{"compound": "amorphous SiO₂ with 4.1 OH/nm²", "system": "inhibitor layer of 2,2,6,6-tetramethyl-3,5-heptanedione (enol) (bound by Hthd + OH* → C11H19O2* + H2O), slab cell with a surface area of 1.45 nm²", "method": "optB88-vdW//r²SCAN+rVV10", "remark": "r2SCAN+rVV10 missed its lab check on layers' densities and losses; one patch of a glass that a learned potential made; the slab has a lower form", "reaction energy per added molecule (from 0 to 0.7 per nm²) [eV]": -0.48}
{"compound": "bare Ru(0001)", "system": "inhibitor layer of p-toluidine (bound by toluidine → C7H8N* + ½ H2), 1.57 nm² cell", "method": "RPBE//r²SCAN+rVV10", "remark": "r2SCAN+rVV10 missed its lab check on layers' densities and losses", "reaction energy per added molecule (from 0 to 0.6 per nm²) [eV]": -0.38, "reaction energy per added molecule (from 0.6 to 1.3 per nm²) [eV]": -0.09, "reaction energy per added molecule (from 1.3 to 1.9 per nm²) [eV]": 0.13, "reaction energy per added molecule (from 1.9 to 2.5 per nm²) [eV]": 1.50}
{"compound": "hydroxylated h-La₂O₃(0001) with 10.0 OH nm⁻²", "system": "inhibitor layer of (dimethylamino)trimethylsilane (bound by SiMe3(NMe2) + H* → SiC3H9* + C2H7N), slab cell with a surface area of 1.20 nm²", "method": "optB88-vdW//r²SCAN+rVV10", "remark": "r2SCAN+rVV10 missed its lab check on layers' densities and losses; the slab has a lower form; this layer may not form", "reaction energy per added molecule (from 0 to 0.8 per nm²) [eV]": -1.15, "reaction energy per added molecule (from 0.8 to 1.7 per nm²) [eV]": -1.20, "reaction energy per added molecule (from 1.7 to 2.5 per nm²) [eV]": -1.27, "reaction energy per added molecule (from 2.5 to 3.3 per nm²) [eV]": 0.02}
{"compound": "clean Mo(110)", "system": "ordered monolayer of the carboxylic acid C3H6O2 (R-COOH → RCOO* + ½ H2, R = ethyl)", "method": "r²SCAN+rVV10 on rev-vdW-DF2 geometries", "remark": "not checked against measurements; a small difference, which magnifies errors; at one density or more, a carboxylate has bent over, and binds through its carbon too", "reaction energy per added molecule (on going from 3.58 to 4.09 per nm², negative if favourable) [eV]": -2.1, "reaction energy per added molecule (on going from 4.09 to 4.77 per nm², negative if favourable) [eV]": -2.7}
{"compound": "bare Cu2O(111)", "system": "ordered monolayer of the carboxylic acid C3H6O2 (R-COOH → RCOO* + H*, R = ethyl, H* on a surface anion)", "method": "rev-vdW-DF2", "remark": "not checked against measurements; a non-stoichiometric surface may be more stable; a small difference, which magnifies errors; at one density or more, not every molecule is bonded to the surface; at one density or more, protons moved, so the layer isn't quite the equation's product; at one density or more, includes a rearrangement of the surface", "reaction energy per added molecule (on going from 3.23 to 4.84 per nm², negative if favourable) [eV]": -0.9}
{"compound": "clean Au(111)", "system": "ordered monolayer of the phosphonic acid C12H27O3P (R-PO(OH)2 → RPO3H* + ½ H2, R = dodecyl)", "method": "r²SCAN+rVV10 on rev-vdW-DF2 geometries", "remark": "not checked against measurements; without the herringbone reconstruction; a small difference, which magnifies errors", "reaction energy per added molecule (on going from 3.43 to 3.92 per nm², negative if favourable) [eV]": -1.5, "reaction energy per added molecule (on going from 3.92 to 4.58 per nm², negative if favourable) [eV]": -2.1}
{"compound": "clean W(110)", "system": "ordered monolayer of the phosphonic acid C10H6F17O3P (R-PO(OH)2 → RPO3H* + ½ H2, R = 1H,1H,2H,2H-perfluorodecyl)", "method": "rev-vdW-DF2", "remark": "not checked against measurements; a small difference, which magnifies errors", "reaction energy per added molecule (on going from 2.36 to 2.83 per nm², negative if favourable) [eV]": -2.4, "reaction energy per added molecule (on going from 2.83 to 3.54 per nm², negative if favourable) [eV]": -4.0}
{"compound": "clean Cu(111)", "system": "inhibitor layer of chlorotrimethylsilane (bound by SiMe3Cl → SiC3H9* + Cl*), slab cell with a surface area of 1.48 nm²", "method": "rev-vdW-DF2//r²SCAN+rVV10", "remark": "r2SCAN+rVV10 missed its lab check on layers' densities and losses; this layer may not form", "reaction energy per added molecule (from 0 to 0.7 per nm²) [eV]": -0.57, "reaction energy per added molecule (from 0.7 to 1.3 per nm²) [eV]": -0.66, "reaction energy per added molecule (from 1.3 to 2 per nm²) [eV]": -0.79, "reaction energy per added molecule (from 2 to 2.7 per nm²) [eV]": 1.21}
{"compound": "bare (101) surface of anatase TiO₂", "system": "ordered monolayer of the carboxylic acid C3H6O2 (R-COOH → RCOO* + H*, R = ethyl, H* on a surface anion)", "method": "rev-vdW-DF2", "remark": "not checked against measurements; a small difference, which magnifies errors", "reaction energy per added molecule (on going from 2.58 to 3.45 per nm², negative if favourable) [eV]": -1.5}
{"compound": "amorphous HfO₂ with 6.7 OH/nm²", "system": "inhibitor layer of 1,2-ethanedithiol (bound by ethanedithiol + OH* → C2H5S2* + H2O), slab cell with a surface area of 1.19 nm²", "method": "r²SCAN+rVV10", "remark": "this method missed its lab check on layers' densities and losses; one patch of a glass that a learned potential made", "reaction energy per added molecule (from 0 to 0.8 per nm²) [eV]": -0.24, "reaction energy per added molecule (from 0.8 to 1.7 per nm²) [eV]": -0.16, "reaction energy per added molecule (from 1.7 to 2.5 per nm²) [eV]": -0.53}
{"compound": "bare (0001)-oriented α-Al₂O₃ substrate", "system": "ordered monolayer of the thiol C12H23F3S (R-SH → RS* + H*, R = 12,12,12-trifluorododecyl, H* on a surface anion)", "method": "optB88-vdW on rev-vdW-DF2 geometries", "remark": "not checked against measurements; a small difference, which magnifies errors", "reaction energy per added molecule (on going from 2.56 to 3.41 per nm², negative if favourable) [eV]": -3.0}
{"compound": "bare C54-TiSi₂(001) slab", "system": "inhibitor layer of (dimethylamino)trimethylsilane (bound by SiMe3(NMe2) → SiC3H9* + C2H6N*), slab cell with a surface area of 1.57 nm²", "method": "rev-vdW-DF2//r²SCAN+rVV10", "remark": "r2SCAN+rVV10 missed its lab check on layers' densities and losses; its electronic state is in doubt; the slab has a lower form", "reaction energy per added molecule (from 0.6 to 1.3 per nm²) [eV]": -1.18, "reaction energy per added molecule (from 1.3 to 1.9 per nm²) [eV]": -0.40}
{"compound": "bare TiN(100)", "system": "inhibitor layer of aniline (bound by aniline → C6H6N* + ½ H2), 1.78 nm² cell", "method": "r²SCAN+rVV10", "remark": "this method missed its lab check on layers' densities and losses; its electronic state is in doubt", "reaction energy per added molecule (from 0 to 0.6 per nm²) [eV]": -1.27, "reaction energy per added molecule (from 0.6 to 1.1 per nm²) [eV]": -1.30, "reaction energy per added molecule (from 1.1 to 1.7 per nm²) [eV]": -1.36, "reaction energy per added molecule (from 1.7 to 2.2 per nm²) [eV]": -1.28, "reaction energy per added molecule (from 2.2 to 2.8 per nm²) [eV]": -1.20, "reaction energy per added molecule (from 2.8 to 3.4 per nm²) [eV]": -1.24}
{"compound": "bare Ta(110)", "system": "ordered monolayer of the thiol C4H10S (R-SH → RS* + ½ H2, R = butyl)", "method": "optB88-vdW on rev-vdW-DF2 geometries", "remark": "not checked against measurements; a small difference, which magnifies errors", "reaction energy per added molecule (on going from 3.72 to 4.35 per nm², negative if favourable) [eV]": -2.8, "reaction energy per added molecule (on going from 4.35 to 5.21 per nm², negative if favourable) [eV]": -2.1}
{"compound": "clean monoclinic ZrO₂(1̄11)", "system": "ordered monolayer of the phosphonic acid C10H6F17O3P (R-PO(OH)2 → RPO3H* + H*, R = 1H,1H,2H,2H-perfluorodecyl, H* on a surface anion)", "method": "BEEF-vdW on rev-vdW-DF2 geometries", "remark": "not checked against measurements; a small difference, which magnifies errors; at one density or more, protons moved, so the layer isn't quite the equation's product", "reaction energy per added molecule (on going from 2.25 to 3.38 per nm², negative if favourable) [eV]": -2.3}
{"compound": "a-Si₃N₄ surface bearing 4.3 NH₂ groups and 4.3 NH groups per nm²", "system": "inhibitor layer of imidazole (bound by imidazole → C3H3N2* + H*, opening a bond of the surface), slab cell with a surface area of 1.16 nm²", "method": "optB88-vdW//r²SCAN+rVV10", "remark": "r2SCAN+rVV10 missed its lab check on layers' densities and losses; one more molecule would fit; one patch of a glass that a learned potential made; sensitive to the site; the slab has a lower form; this layer may not form", "reaction energy per added molecule (from 0.9 to 1.7 per nm²) [eV]": -1.32, "reaction energy per added molecule (from 1.7 to 2.6 per nm²) [eV]": -0.24}
{"compound": "amorphous MoO₃ with 4.1 OH/nm² (model of the native oxide on Mo)", "system": "inhibitor layer of butanal (bound by butanal → C4H8O*), slab cell with a surface area of 1.46 nm²", "method": "rev-vdW-DF2//r²SCAN+rVV10", "remark": "r2SCAN+rVV10 missed its lab check on layers' densities and losses; one patch of a glass that a learned potential made; some protons have moved; this layer may not form", "reaction energy per added molecule (from 0 to 0.7 per nm²) [eV]": -0.57, "reaction energy per added molecule (from 0.7 to 1.4 per nm²) [eV]": -0.92, "reaction energy per added molecule (from 1.4 to 2 per nm²) [eV]": -0.77, "reaction energy per added molecule (from 2 to 2.7 per nm²) [eV]": -0.20, "reaction energy per added molecule (from 2.7 to 3.4 per nm²) [eV]": -0.37, "reaction energy per added molecule (from 3.4 to 4.1 per nm²) [eV]": -0.37}
{"compound": "bare wurtzite ZnO(10-10)", "system": "ordered monolayer of the phosphonic acid C7H9O3P (R-PO(OH)2 → RPO3H* + H*, R = benzyl, H* on a surface anion)", "method": "rev-vdW-DF2", "remark": "not checked against measurements; a small difference, which magnifies errors; at one density or more, protons moved, so the layer isn't quite the equation's product", "reaction energy per added molecule (on going from 2.39 to 2.98 per nm², negative if favourable) [eV]": -2.7, "reaction energy per added molecule (on going from 2.98 to 3.98 per nm², negative if favourable) [eV]": -2.1}